Simulation summary

1. Ga3AsSb2 (P3m1, trigonal), at a pressure of 8 GPa: DFT-HSE06 calculated smallest direct gap 0.351 eV